compound  symmetry  functional  result
ZrHf2B6 (zirconium hafnium boride)  P6/mmm  mBEEF  E_form -1.02 eV per atom
La2Pd2SiAs  P-6m2  rev-vdW-DF2  average volume per atom 22.7 Å3/atom